First-principles data

At the rev-vdW-DF2 level, Mo–ring bond cleavage in adsorbed Mo(cyclo[CCHCHCHCH]) on Mo(111), giving Mo* and cyclo[CCHCHCHCH]* (remark: the saddle has no imaginary mode on a rigid slab) shows a Mo-C distance in the transition state (breaking bond) of 2.76 Å, a net Bader charge on the adsorbate in the transition state of -1.12 e and a zero-point correction to the forward barrier of -0.03 eV.